Computed values

compound & case & theory & remark & intrinsic coercive field from max. dE/dP along the path, forward switching [MV/cm] & intrinsic E$_{c}$ from the steepest slope of the path (backward) [MV/cm] \\
\hline
wurtzite Ga$_{0.75}$Sc$_{0.25}$N with 12.5% La on the cation sublattice & stress-free, single Ga$_{30}$Sc$_{12}$La$_{6}$N$_{48}$ special quasirandom structure, collective polarization reversal through the hexagonal-BN-like intermediate & r²SCAN+rVV10 & this method missed its lab check; real films switch at far lower fields & 21.2 & 22.4 \\
Y,Sc-codoped polar orthorhombic (Pca2_1) HfO$_{2}$ with Y on 3.12% and Sc on 3.12% of the cation sites and compensating vacancies on 1.56% of the O sites & stress-free, one Hf$_{30}$YScO$_{63}$ SQS, homogeneous ferroelectric reversal along the tetragonal-mediated path & DFT-LDA & the same calculation in r2SCAN+rVV10 missed its lab check; real films switch at far lower fields & 14.7 & 13.7 \\
Al,Nb-codoped polar orthorhombic HfO$_{2}$ (Pca2₁) with 6.25% Al and 6.25% Nb on the cation sites & stress-free boundary conditions, one quasirandom Hf$_{28}$Al$_{2}$Nb$_{2}$O$_{64}$ simulation cell, whole-cell polarization switching that swaps polar and spacer layers & DFT (r2SCAN) & the same calculation in r2SCAN+rVV10 missed its lab check; real films switch at far lower fields & 14.7 & 15.3 \\
Al,Ga-codoped polar orthorhombic (Pca2_1) ZrO$_{2}$ with Al on 6.25% and Ga on 6.25% of the cation sites and compensating vacancies on 3.12% of the O sites & fully relaxed, one Zr$_{28}$Al$_{2}$Ga$_{2}$O$_{62}$ SQS, uniform shift-across (SA) switching path through Pbcm, O passing through the cation planes & DFT-LDA & the same calculation in r2SCAN+rVV10 missed its lab check; the polar phase is strongly distorted; includes an atom's hop to another site; real films switch at far lower fields & 19.9 & 12.3 \\
polar orthorhombic (Pca21) Hf0.5Zr0.5O2 with S on 3.12% of the anion sites & fully relaxed, one Hf$_{16}$Zr$_{16}$O$_{62}$S$_{2}$ SQS, uniform shift-across (SA) switching path through Pbcm, O passing through the cation planes & DFT-LDA & the same calculation in r2SCAN+rVV10 missed its lab check; real films switch at far lower fields & 13.2 & 13.0 \\
Y,Ta-codoped polar orthorhombic ZrO$_{2}$ (Pca2₁) with 6.25% Y and 6.25% Ta on the cation sites & 0% biaxially strained (001) film, disorder represented by a single Zr$_{28}$Y$_{2}$Ta$_{2}$O$_{64}$ SQS, concerted polarization flip, polar and spacer layers exchanging roles & r²SCAN+rVV10 & this method missed its lab check; real films switch at far lower fields & 9.1 & 9.6 \\
Pca2₁ ZrO$_{2}$ with 6.25% Gd on cation sites, compensated by vacancies on 1.56% of O sites & -2% biaxially strained (001) film, disorder represented by a single Zr$_{30}$Gd$_{2}$O$_{63}$ SQS, concerted polarization flip, polar and spacer layers exchanging roles & r²SCAN+rVV10 & this method missed its lab check; real films switch at far lower fields & 7.7 & 5.2 \\
polar orthorhombic (Pca21) HfO2 & (011) film at 0% biaxial strain, uniform polarization reversal through the tetragonal structure & DFT-LDA & the same calculation in r2SCAN+rVV10 missed its lab check; real films switch at far lower fields & 19.8 & 19.0 \\
polar orthorhombic (Pca21) ZrO$_{2}$ with Ti on 9.38% of the cation sites & fully relaxed, one Zr$_{29}$Ti$_{3}$O$_{64}$ SQS, uniform shift-across (SA) switching path through Pbcm, O passing through the cation planes & DFT-LDA & the same calculation in r2SCAN+rVV10 missed its lab check; real films switch at far lower fields & 13.3 & 13.4 \\
wurtzite GaN with Zn on 16.7% of the cation sites and Nb on 8.33% of the cation sites & stress-free, one quasi-random Ga36Zn8Nb4N48 cell, uniform polarization reversal through the layered hexagonal structure & DFT (r2SCAN) & the same calculation in r2SCAN+rVV10 missed its lab check; real films switch at far lower fields & 32.9 & 32.1 \\
w-Al$_{0.75}$Sc$_{0.25}$N with 6.25% Zr and 2.08% compensating vacancies on the cation sublattice & stress-free, single Al$_{32}$Sc$_{12}$Zr$_{3}$N$_{48}$ special quasirandom structure, collective polarization reversal through the hexagonal-BN-like intermediate & r²SCAN+rVV10 & this method missed its lab check; real films switch at far lower fields & 13.5 & 12.4 \\
polar orthorhombic (Pca21) Hf0.5Zr0.5O2 with Gd on 3.12% of the cation sites, Ga on 3.12% of the cation sites and compensating vacancies on 1.56% of the O sites & stress-free, one quasi-random Hf15Zr15GdGaO63 cell, uniform polarization reversal with the polar and spacer layers swapping roles & DFT (r2SCAN) & the same calculation in r2SCAN+rVV10 missed its lab check; real films switch at far lower fields & 9.4 & 8.3 \\
wurtzite GaN with 16.7% Y on the cation sublattice & (0001) film with ε$_{xx}$ = ε$_{yy}$ = -2% in the film plane, one Ga$_{40}$Y$_{8}$N$_{48}$ SQS supercell, all dipoles reversed together via the layered hexagonal structure & r²SCAN+rVV10 & this method missed its lab check; real films switch at far lower fields & 46.1 & 44.5 \\
Al,Ce-codoped polar orthorhombic (Pca2_1) HfO$_{2}$ with Al on 6.25% and Ce on 3.12% of the cation sites and compensating vacancies on 1.56% of the O sites & stress-free, one Hf$_{29}$Al$_{2}$CeO$_{63}$ SQS, homogeneous ferroelectric reversal along the tetragonal-mediated path & DFT-LDA & the same calculation in r2SCAN+rVV10 missed its lab check; the tetragonal structure is distorted; real films switch at far lower fields & 15.5 & 11.7 \\
(Mg, Hf)-codoped w-AlN with Mg on 25% and Hf on 25% of cation sites & stress-free, single Al$_{24}$Mg$_{12}$Hf$_{12}$N$_{48}$ special quasirandom structure, collective polarization reversal through the hexagonal-BN-like intermediate & r²SCAN+rVV10 & this method missed its lab check; real films switch at far lower fields & 6.7 & 7.5 \\
polar orthorhombic (Pca21) ZrO2 with Al on 6.25% of the cation sites, compensating vacancies on 1.56% of the O sites and uncompensated vacancies on 1.56% of the O sites & stress-free, one quasi-random Zr30Al2O62 cell, uniform polarization reversal with the polar and spacer layers swapping roles & DFT (PBEsol) & the same calculation in r2SCAN+rVV10 missed its lab check; real films switch at far lower fields & 6.6 & 2.4 \\